First-principles data

PBEsol+D3(BJ) gives SrIn2I4 in C2/m (remark: doubtful: it includes the strain energy of another functional's geometry) a formation energy per atom of -1.19 eV per atom.